* dissociative electron attachment to gas-phase ZrCl2(NH2) producing ZrCl2⁻ and NH2: r2SCAN-D4//ωB97X-D3(BJ) (remark: not checked against measurements) thermochemical threshold energy at 0 K 3.09 eV
* electron-impact ion-pair formation from gas-phase SnCl2 giving SnCl⁺ and Cl⁻: PBE0-D3(BJ)//ωB97X-D3(BJ) (remark: not checked against measurements) thermochemical threshold energy at 0 K 7.59 eV